DFT results

According to r²SCAN+rVV10, MoF6 adsorbed on a full inhibitor layer of aniline (bound by aniline → C6H6N* + ½ H2; 4.5 per nm²) on clean (100) surface of TiN (slab cell with a surface area of 1.78 nm²) (remark: it binds more strongly between the inhibitors; the adsorbed precursor is ionized, so this holds only at about one per cell) has a shortest distance from the molecule's F to an inhibitor's H of 2.39 Å, a height of the precursor's Mo relative to the undisturbed layer's topmost non-H atom of 2.8 Å and a q_Bader of the adsorbed molecule of -0.67 e.
At the r²SCAN+rVV10 level, MoF6 adsorbed on a full inhibitor layer of butylphosphonic acid (bound by BuPO3H2 + OH* → PC4H10O3* + H2O; 5.4 per nm²) on non-crystalline Al₂O₃ with 7.2 surface OH groups per square nanometer (slab cell with a surface area of 1.11 nm²) (remark: one patch of a glass that a learned potential made; the reference layer relaxed to a lower form; the slab has a lower form) shows a shortest distance from the molecule's F to an inhibitor's H of 2.56 Å, a height of the precursor's Mo relative to the undisturbed layer's topmost non-H atom of -0.4 Å and a q_Bader of the adsorbed molecule of -0.05 e.
According to r²SCAN+rVV10, MoF6 adsorbed on a full inhibitor layer of (dimethylamino)trimethylsilane (bound by SiMe3(NMe2) + H* → SiC3H9* + C2H7N; 2.8 per nm²), less one molecule per cell, on non-crystalline SiO₂ with 4.1 surface OH groups per square nanometer (slab cell with a surface area of 1.45 nm²) (remark: one patch of a glass that a learned potential made; the slab has a lower form) has a shortest distance from the molecule's F to an inhibitor's H of 2.35 Å, a height of the precursor's Mo relative to the undisturbed layer's topmost non-H atom of 0.1 Å and a q_Bader of the adsorbed molecule of -0.05 e.
According to r²SCAN+rVV10, MoF6 adsorbed on a full inhibitor layer of acetic acid (bound by AcOH → C2H3O2* + ½ H2; 7.4 per nm²), less one molecule per cell, on bare tungsten(110) (slab cell with a surface area of 1.48 nm²) (remark: the adsorbed precursor is ionized, so this holds only at about one per cell) has a shortest distance from the molecule's F to an inhibitor's H of 2.20 Å, a height of the precursor's Mo relative to the undisturbed layer's topmost non-H atom of 2.4 Å and a q_Bader of the adsorbed molecule of -0.93 e.